Calculations on a free-standing (100) slab of tetragonal (P42/nmc) ZrO2 with 8 cation layers (indexed on a 3.6 × 3.6 × 5.2 Å cell, with 3 × (O added as a peroxide) on each face per 37 Å² cell) with one-shot HSE06 on r²SCAN+rVV10 orbitals and geometries (remark: not checked against measurements; it may have no barrier to the lower form; only metastable; the k-mesh can miss a band edge) yield an electron affinity (from the bulk band edge, mean of both faces) of 1.79 eV.
Calculations on a free-standing HfO2 slab (parent phase: polar orthorhombic Pca21, orientation: (110), cation layers: 8) (polar axis c, 1×2 cell, bare) with r²SCAN+rVV10 (remark: not checked against measurements; the k-mesh can miss a band edge) yield an electron affinity (from the bulk band edge, mean of both faces) of 1.24 eV.